Simulation summary

compound, symmetry, method, direction-averaged plasma frequency [eV]
SrNiSn, "P2_1/c, monoclinic", "r²SCAN, from the Fermi surface", 2.16
BaTaSe3, "P6_3/mmc, hexagonal", "r²SCAN, from the Fermi surface", 2.29
Sc3TlN, "Pm-3m, cubic", "r²SCAN, from the Fermi surface", 2.92
Mo3Pd, "Pm-3n, cubic", "r²SCAN, from the Fermi surface", 4.94
Sc2Co3Al, "R-3m, rhombohedral", "r²SCAN, from the Fermi surface", 2.68
hexagonal Laves phase WBe2, -, "r²SCAN, from the Fermi surface", 3.35
ScNi4P3, P4/mmm, "r²SCAN, from the Fermi surface", 4.89
HfTi4N4, I4/m, "r²SCAN, from the Fermi surface", 4.06
Cu3Sn, "Cmcm, orthorhombic", "r²SCAN, from the Fermi surface", 6.43
RuSb, Pnma, "r²SCAN, from the Fermi surface", 3.76
Sc3Bi2Se, "Fddd, orthorhombic", "r²SCAN, from the Fermi surface", 3.05
MgNiAl3, "P4/mmm, tetragonal", "r²SCAN, from the Fermi surface", 6.85
Cs2MgInBr6, Fm-3m, "r²SCAN+rVV10, from the Fermi surface", 1.78
Ti2GaSi3, "Amm2, orthorhombic", "r²SCAN, from the Fermi surface", 3.50
Sn4Se4Br, I4/m, "r²SCAN+rVV10, from the Fermi surface", 3.02
Y4RuIn3, Im-3m, "r²SCAN, from the Fermi surface", 2.94
Hf5Sb4, P63/mcm, "r²SCAN, from the Fermi surface", 3.24
Ta2Ge, "Pnma, orthorhombic", "r²SCAN, from the Fermi surface", 3.29
YZr4N5, "I4/m, tetragonal", "r²SCAN, from the Fermi surface", 6.94
Ti4CN, "P2_1/c, monoclinic", "r²SCAN, from the Fermi surface", 3.43
Al2Si, "Fm-3m, cubic", "r²SCAN, from the Fermi surface", 8.77
Sr2Ta15O32, "R-3, rhombohedral", "r²SCAN, from the Fermi surface", 0.58
Zr3Si, "P4_2/n, tetragonal", "r²SCAN, from the Fermi surface", 1.50
Ba2In2Bi3, "Cmcm, orthorhombic", "r²SCAN, from the Fermi surface", 2.39
ZrCu4Si3, "P4/mmm, tetragonal", "r²SCAN, from the Fermi surface", 5.16
Sc5CN4, "I4/m, tetragonal", "r²SCAN, from the Fermi surface", 3.33
Bi3Sb2Te2, "C2/m, monoclinic", "r²SCAN+rVV10, from the Fermi surface", 3.47
Sc3As2Se, "Immm, orthorhombic", "r²SCAN, from the Fermi surface", 3.99
Y4Au3Ge, "Pmm2, orthorhombic", "r²SCAN, from the Fermi surface", 2.97
V5Si3N, "P6_3/mcm, hexagonal", "r²SCAN, from the Fermi surface", 2.82
Mo5SiB2 (molybdenum borosilicide), "I4/mcm, tetragonal", "r²SCAN, from the Fermi surface", 4.67
LiPdTl4, I4/mcm, "r²SCAN, from the Fermi surface", 5.00